CaYMg6 (space group Amm2) | r²SCAN | volume: 25.9 Å³ per atom
Cu8In7VSe8S8 (space group C2) | r2SCANh | volume: 22.5 Å³ per atom
Zn5TeS4 (space group R3m) | r2SCAN+rVV10 | volume: 21.0 Å³ per atom
yttrium hydride oxide (YHO) (space group R-3m) | vdW-DF3-opt2 | volume: 12.6 Å³ per atom